Calculated properties

When LaS4Tl2Y (P2/m, monoclinic) ((001) biaxial strain, ε = +2.4%) is calculated with DSH, the calculated electronic band gap is 2.67 eV.
When MgCd2O3 (P3m1) is calculated with LDA, the calculated electronic band gap is 0.21 eV.